magnesium aluminum oxide spinel (Fd-3m, no. 227) ((110) biaxial strain, ε = -1%) was studied in DFT-PBEsol, where its electron effective mass m* equals 0.38 m_e.